Computed values

In experiments on Na2ZnSiO4 (Pc), the density is 3.4 g/cm³ (single crystal). r²SCANh predicts that Na₂ZnSiO₄ (No. 7) has a calculated minimum vertical gap between the valence and conduction bands of 5.00 eV, a calculated density of 3.40 g/cm³ and a signed distance to the hull of all other phases (positive above) of -21 meV/atom.
HSEsol predicts that InAlSb2 (P-4m2) has a calculated minimum vertical gap between the valence and conduction bands of 1.33 eV, a calculated E_gap with SO coupling of 1.06 eV, a calculated density of 5.13 g/cm³ and a signed distance to the hull of all other phases (positive above) of 7 meV/atom.